Computed values

## gas-phase reaction SO2Cl2 → SOCl2 + O
a collision-limit estimate on ωB97M-V//PBE0-D3(BJ) results
remark: not checked against measurements
maximum possible log10 k∞ at 200 °C, k∞ in s⁻¹: -24.8
maximum possible log10 k∞ at 300 °C, k∞ in s⁻¹: -17.3
maximum possible log10 k∞ at 400 °C, k∞ in s⁻¹: -12.0

## the gas-phase reaction LaCp2H → LaCp2 + H
a collision-limit estimate on ωB97M(2)//PBE0-D3(BJ) results
remark: not checked against measurements
maximum possible log10 k∞ at 200 °C, k∞ in s⁻¹: -15.9
maximum possible log10 k∞ at 300 °C, k∞ in s⁻¹: -10.4
maximum possible log10 k∞ at 400 °C, k∞ in s⁻¹: -6.6

## the gas-phase reaction AuMe(CO) → AuMe + CO
a collision-limit estimate on r2SCAN-D4//PBE0-D3(BJ) results
remark: not checked against measurements
maximum possible log10 k∞ at 200 °C, k∞ in s⁻¹: -0.3
maximum possible log10 k∞ at 300 °C, k∞ in s⁻¹: 2.8
maximum possible log10 k∞ at 400 °C, k∞ in s⁻¹: 5.0

## the gas-phase reaction MoCpEt(CO)3 → MoEt(CO)3 + Cp
a collision-limit estimate on CCSD(T)//PBE0-D3(BJ) results
remark: not checked against measurements
maximum possible log10 k∞ at 200 °C, k∞ in s⁻¹: -23.6
maximum possible log10 k∞ at 300 °C, k∞ in s⁻¹: -15.8
maximum possible log10 k∞ at 400 °C, k∞ in s⁻¹: -10.4

## gas-phase reaction Ru(dmbd)(CO)3 → Ru(CO)3 + dmbd, dmbd: 2,3-dimethylbutadiene
a collision-limit estimate on CCSD(T)//PBE0-D3(BJ) results
remark: not checked against measurements
maximum possible log10 k∞ at 200 °C, k∞ in s⁻¹: -11.5
maximum possible log10 k∞ at 300 °C, k∞ in s⁻¹: -5.9
maximum possible log10 k∞ at 400 °C, k∞ in s⁻¹: -2.0

## gas-phase reaction TiF4(PMe3) → TiF4 + PMe3
a collision-limit estimate on PBE0-D3(BJ) results
remark: not checked against measurements
maximum possible log10 k∞ at 200 °C, k∞ in s⁻¹: 10.1
maximum possible log10 k∞ at 300 °C, k∞ in s⁻¹: 11.5
maximum possible log10 k∞ at 400 °C, k∞ in s⁻¹: 12.4

## gas-phase reaction GeHEt3 → GeHEt2 + Et
a collision-limit estimate on PBE0-D3(BJ) results
remark: not checked against measurements
maximum possible log10 k∞ at 200 °C, k∞ in s⁻¹: -13.1
maximum possible log10 k∞ at 300 °C, k∞ in s⁻¹: -7.2
maximum possible log10 k∞ at 400 °C, k∞ in s⁻¹: -3.1

## gas-phase reaction SnCl2(py) → SnCl2 + pyridine, py: pyridine
a collision-limit estimate on PBE0-D3(BJ) results
remark: not checked against measurements
maximum possible log10 k∞ at 200 °C, k∞ in s⁻¹: 7.4
maximum possible log10 k∞ at 300 °C, k∞ in s⁻¹: 9.3
maximum possible log10 k∞ at 400 °C, k∞ in s⁻¹: 10.6

## the gas-phase reaction InCl(NMe2)2 → InCl(NMe2) + NMe2
a collision-limit estimate on ωB97M-V//PBE0-D3(BJ) results
remark: not checked against measurements; a structure keeps a stray imaginary mode
maximum possible log10 k∞ at 200 °C, k∞ in s⁻¹: -3.4
maximum possible log10 k∞ at 300 °C, k∞ in s⁻¹: 0.9
maximum possible log10 k∞ at 400 °C, k∞ in s⁻¹: 3.9

## gas-phase reaction GeCl2(NH2)2 → GeCl2(NH2) + NH2
a collision-limit estimate on ωB97M(2)//PBE0-D3(BJ) results
remark: not checked against measurements
maximum possible log10 k∞ at 200 °C, k∞ in s⁻¹: -21.6
maximum possible log10 k∞ at 300 °C, k∞ in s⁻¹: -14.6
maximum possible log10 k∞ at 400 °C, k∞ in s⁻¹: -9.7

## the gas-phase reaction Co(CO)2(NO)(NH3) → Co(CO)(NO)(NH3) + CO
a collision-limit estimate on r2SCAN-D4//PBE0-D3(BJ) results
remark: not checked against measurements; the functionals disagree widely; the program warned about an electronic state
maximum possible log10 k∞ at 200 °C, k∞ in s⁻¹: -0.4
maximum possible log10 k∞ at 300 °C, k∞ in s⁻¹: 2.8
maximum possible log10 k∞ at 400 °C, k∞ in s⁻¹: 5.1

## gas-phase reaction SeMe(CF3) → SeMe + CF3
a collision-limit estimate on PBE0-D3(BJ) results
remark: not checked against measurements
maximum possible log10 k∞ at 200 °C, k∞ in s⁻¹: -10.1
maximum possible log10 k∞ at 300 °C, k∞ in s⁻¹: -5.1
maximum possible log10 k∞ at 400 °C, k∞ in s⁻¹: -1.6

## gas-phase reaction AlF2 → AlF + F
a collision-limit estimate on r2SCAN-D4//PBE0-D3(BJ) results
remark: not checked against measurements
maximum possible log10 k∞ at 200 °C, k∞ in s⁻¹: -35.8
maximum possible log10 k∞ at 300 °C, k∞ in s⁻¹: -26.8
maximum possible log10 k∞ at 400 °C, k∞ in s⁻¹: -20.5

## gas-phase reaction Si(OH)2 → Si(OH) + OH
a collision-limit estimate on PBE0-D3(BJ) results
remark: not checked against measurements
maximum possible log10 k∞ at 200 °C, k∞ in s⁻¹: -38.0
maximum possible log10 k∞ at 300 °C, k∞ in s⁻¹: -28.3
maximum possible log10 k∞ at 400 °C, k∞ in s⁻¹: -21.4

## gas-phase reaction Sn(acnac)2 → Sn(acnac) + acnac, acnac: 4-methylamino-3-penten-2-onato
a collision-limit estimate on PBE0-D3(BJ) results
remark: not checked against measurements
maximum possible log10 k∞ at 200 °C, k∞ in s⁻¹: -11.9
maximum possible log10 k∞ at 300 °C, k∞ in s⁻¹: -6.0
maximum possible log10 k∞ at 400 °C, k∞ in s⁻¹: -1.9

## the gas-phase reaction Al(iPr)Cl2 → AlCl2 + iPr
a collision-limit estimate on ωB97M(2)//PBE0-D3(BJ) results
remark: not checked against measurements
maximum possible log10 k∞ at 200 °C, k∞ in s⁻¹: -15.1
maximum possible log10 k∞ at 300 °C, k∞ in s⁻¹: -9.1
maximum possible log10 k∞ at 400 °C, k∞ in s⁻¹: -4.9

## the gas-phase reaction AlCl2(StBu) → AlCl2 + StBu
a collision-limit estimate on ωB97M-V//PBE0-D3(BJ) results
remark: not checked against measurements
maximum possible log10 k∞ at 200 °C, k∞ in s⁻¹: -22.3
maximum possible log10 k∞ at 300 °C, k∞ in s⁻¹: -15.0
maximum possible log10 k∞ at 400 °C, k∞ in s⁻¹: -9.8

## the gas-phase reaction FeCpI(CO)2 → FeCp(CO)2 + I
a collision-limit estimate on ωB97M(2)//PBE0-D3(BJ) results
remark: not checked against measurements; far from the other functionals
maximum possible log10 k∞ at 200 °C, k∞ in s⁻¹: -10.1
maximum possible log10 k∞ at 300 °C, k∞ in s⁻¹: -5.3
maximum possible log10 k∞ at 400 °C, k∞ in s⁻¹: -2.0

## gas-phase reaction [NbF5]2 → 2 NbF5
a collision-limit estimate on CCSD(T)//PBE0-D3(BJ) results
remark: not checked against measurements
maximum possible log10 k∞ at 200 °C, k∞ in s⁻¹: 7.0
maximum possible log10 k∞ at 300 °C, k∞ in s⁻¹: 9.0
maximum possible log10 k∞ at 400 °C, k∞ in s⁻¹: 10.3

## gas-phase reaction Pt(MeCp)2 → Pt(MeCp) + MeCp
a collision-limit estimate on CCSD(T)//PBE0-D3(BJ) results
remark: not checked against measurements
maximum possible log10 k∞ at 200 °C, k∞ in s⁻¹: -15.8
maximum possible log10 k∞ at 300 °C, k∞ in s⁻¹: -9.4
maximum possible log10 k∞ at 400 °C, k∞ in s⁻¹: -4.8

## the gas-phase reaction BH3(NMe3) → BH3 + NMe3
a collision-limit estimate on CCSD(T)//PBE0-D3(BJ) results
remark: not checked against measurements
maximum possible log10 k∞ at 200 °C, k∞ in s⁻¹: 1.2
maximum possible log10 k∞ at 300 °C, k∞ in s⁻¹: 4.2
maximum possible log10 k∞ at 400 °C, k∞ in s⁻¹: 6.3

## gas-phase reaction AlMe2Br → AlMe2 + Br
a collision-limit estimate on ωB97M-V//PBE0-D3(BJ) results
remark: not checked against measurements
maximum possible log10 k∞ at 200 °C, k∞ in s⁻¹: -32.6
maximum possible log10 k∞ at 300 °C, k∞ in s⁻¹: -24.1
maximum possible log10 k∞ at 400 °C, k∞ in s⁻¹: -18.1

## gas-phase reaction SbH2(iBu) → SbH2 + iBu
a collision-limit estimate on PBE0-D3(BJ) results
remark: not checked against measurements
maximum possible log10 k∞ at 200 °C, k∞ in s⁻¹: -5.6
maximum possible log10 k∞ at 300 °C, k∞ in s⁻¹: -1.4
maximum possible log10 k∞ at 400 °C, k∞ in s⁻¹: 1.6

## gas-phase reaction NiCl2(OMe2) → NiCl2 + Me2O
a collision-limit estimate on r2SCAN-D4//PBE0-D3(BJ) results
remark: not checked against measurements
maximum possible log10 k∞ at 200 °C, k∞ in s⁻¹: 7.7
maximum possible log10 k∞ at 300 °C, k∞ in s⁻¹: 9.2
maximum possible log10 k∞ at 400 °C, k∞ in s⁻¹: 10.3

## gas-phase reaction B(NH2)2(NMe2) → B(NH2)(NMe2) + NH2
a collision-limit estimate on PBE0-D3(BJ) results
remark: not checked against measurements
maximum possible log10 k∞ at 200 °C, k∞ in s⁻¹: -36.2
maximum possible log10 k∞ at 300 °C, k∞ in s⁻¹: -26.6
maximum possible log10 k∞ at 400 °C, k∞ in s⁻¹: -19.9

## gas-phase reaction RuCpCl(CO)2 → RuCp(CO)2 + Cl
a collision-limit estimate on r2SCAN-D4//PBE0-D3(BJ) results
remark: not checked against measurements
maximum possible log10 k∞ at 200 °C, k∞ in s⁻¹: -18.6
maximum possible log10 k∞ at 300 °C, k∞ in s⁻¹: -12.3
maximum possible log10 k∞ at 400 °C, k∞ in s⁻¹: -8.0

## gas-phase reaction Mg(acnac)2 → Mg(acnac) + acnac, acnac: 4-methylamino-3-penten-2-onato
a collision-limit estimate on r2SCAN-D4//PBE0-D3(BJ) results
remark: not checked against measurements
maximum possible log10 k∞ at 200 °C, k∞ in s⁻¹: -31.5
maximum possible log10 k∞ at 300 °C, k∞ in s⁻¹: -22.4
maximum possible log10 k∞ at 400 °C, k∞ in s⁻¹: -16.0

## gas-phase reaction Ti(CH2Ph)(NMe2)3 → Ti(NMe2)3 + CH2Ph
a collision-limit estimate on PBE0-D3(BJ) results
remark: not checked against measurements
maximum possible log10 k∞ at 200 °C, k∞ in s⁻¹: -5.4
maximum possible log10 k∞ at 300 °C, k∞ in s⁻¹: -0.9
maximum possible log10 k∞ at 400 °C, k∞ in s⁻¹: 2.2

## the gas-phase reaction HfCl3(SH) → HfCl3 + SH
a collision-limit estimate on CCSD(T)//PBE0-D3(BJ) results
remark: not checked against measurements
maximum possible log10 k∞ at 200 °C, k∞ in s⁻¹: -25.6
maximum possible log10 k∞ at 300 °C, k∞ in s⁻¹: -18.2
maximum possible log10 k∞ at 400 °C, k∞ in s⁻¹: -13.0

## gas-phase reaction B(NMe2)2(OiPr) → B(NMe2)2 + OiPr
a collision-limit estimate on PBE0-D3(BJ) results
remark: not checked against measurements
maximum possible log10 k∞ at 200 °C, k∞ in s⁻¹: -35.8
maximum possible log10 k∞ at 300 °C, k∞ in s⁻¹: -26.0
maximum possible log10 k∞ at 400 °C, k∞ in s⁻¹: -19.1

## gas-phase reaction Si(NHtBu)(OMe)3 → Si(OMe)3 + NHtBu
a collision-limit estimate on ωB97M(2)//PBE0-D3(BJ) results
remark: not checked against measurements
maximum possible log10 k∞ at 200 °C, k∞ in s⁻¹: -30.7
maximum possible log10 k∞ at 300 °C, k∞ in s⁻¹: -21.7
maximum possible log10 k∞ at 400 °C, k∞ in s⁻¹: -15.4

## gas-phase reaction LuCl3 → LuCl2 + Cl
a collision-limit estimate on r2SCAN-D4//PBE0-D3(BJ) results
remark: not checked against measurements
maximum possible log10 k∞ at 200 °C, k∞ in s⁻¹: -39.1
maximum possible log10 k∞ at 300 °C, k∞ in s⁻¹: -29.3
maximum possible log10 k∞ at 400 °C, k∞ in s⁻¹: -22.4